[r2SCAN+rVV10] LiLa(CN2)2 [P21/m]: effective hole mass mh* along the direction of smallest mass = 0.63 mₑ, hole effective mass in the heaviest direction = 2.06 mₑ, absolute VBM offset between spin channels = 0.00 eV, energy separation between the highest and second-highest valence bands at the VBM k-point = 0.27 eV
[r2SCAN meta-GGA] thortveitite-type scandium pyrogermanate: effective hole mass mh* along the direction of smallest mass = 4.14 mₑ, hole effective mass in the heaviest direction = 9.97 mₑ, valence-band DOS effective mass = 11.85 mₑ, energy separation between the highest and second-highest valence bands at the VBM k-point = 0.28 eV, minimum splitting between the top two valence bands near the VBM = 0.05 eV, absolute VBM offset between spin channels = 0.00 eV
[r2SCAN+rVV10] AgY₂RbS₄ [Cmcm]: effective hole mass mh* along the direction of smallest mass = 0.40 mₑ, hole effective mass in the heaviest direction = 5.10 mₑ, absolute VBM offset between spin channels = 0.00 eV, energy separation between the highest and second-highest valence bands at the VBM k-point = 0.23 eV
[r2SCAN+rVV10] BiPS4 [Ibca]: effective hole mass mh* along the direction of smallest mass = 1.33 mₑ, hole effective mass in the heaviest direction = 5.78 mₑ, absolute VBM offset between spin channels = 0.00 eV, energy separation between the highest and second-highest valence bands at the VBM k-point = 0.06 eV
[r2SCAN+rVV10] lead cyanamide [Pnma]: effective hole mass mh* along the direction of smallest mass = 0.43 mₑ, hole effective mass in the heaviest direction = 2.37 mₑ, absolute VBM offset between spin channels = 0.00 eV, energy separation between the highest and second-highest valence bands at the VBM k-point = 0.53 eV
[r2SCAN+rVV10] LaGeS₃ [P2₁/c]: effective hole mass mh* along the direction of smallest mass = 0.76 mₑ, hole effective mass in the heaviest direction = 1.82 mₑ, absolute VBM offset between spin channels = 0.00 eV, energy separation between the highest and second-highest valence bands at the VBM k-point = 0.56 eV
[r2SCAN+rVV10] CdBeSe2 [P-4m2]: effective hole mass mh* along the direction of smallest mass = 0.58 mₑ, hole effective mass in the heaviest direction = 0.73 mₑ, absolute VBM offset between spin channels = 0.00 eV, energy separation between the highest and second-highest valence bands at the VBM k-point = 0.00 eV
[r2SCAN+rVV10] LiAsF6 [R-3]: effective hole mass mh* along the direction of smallest mass = 22.12 mₑ, hole effective mass in the heaviest direction = 22.6 mₑ, absolute VBM offset between spin channels = 0.00 eV, energy separation between the highest and second-highest valence bands at the VBM k-point = 0.18 eV
[r2SCAN+rVV10] Sc₂TeS₂ [Immm]: effective hole mass mh* along the direction of smallest mass = 0.15 mₑ, hole effective mass in the heaviest direction = 0.84 mₑ, absolute VBM offset between spin channels = 0.00 eV, energy separation between the highest and second-highest valence bands at the VBM k-point = 0.50 eV
[r2SCAN+rVV10] LiGeSbSe₃ [P3m1]: effective hole mass mh* along the direction of smallest mass = 0.59 mₑ, hole effective mass in the heaviest direction = 0.60 mₑ, absolute VBM offset between spin channels = 0.00 eV, energy separation between the highest and second-highest valence bands at the VBM k-point = 1.59 eV
[r2SCAN+U+rVV10] CrCaO₃ [Pnma]: effective hole mass mh* along the direction of smallest mass = 3.38 mₑ, hole effective mass in the heaviest direction = 27.43 mₑ, absolute VBM offset between spin channels = 0.00 eV, energy separation between the highest and second-highest valence bands at the VBM k-point = 0.00 eV
[r2SCAN+rVV10] GeTeS [P21/c]: effective hole mass mh* along the direction of smallest mass = 0.69 mₑ, hole effective mass in the heaviest direction = 6.57 mₑ, absolute VBM offset between spin channels = 0.00 eV, energy separation between the highest and second-highest valence bands at the VBM k-point = 0.27 eV
[r2SCAN meta-GGA] In2SeS [R3m]: effective hole mass mh* along the direction of smallest mass = 0.13 mₑ, hole effective mass in the heaviest direction = 1.86 mₑ, valence-band DOS effective mass = 0.80 mₑ, energy separation between the highest and second-highest valence bands at the VBM k-point = 0.97 eV, minimum splitting between the top two valence bands near the VBM = 0.87 eV, absolute VBM offset between spin channels = 0.00 eV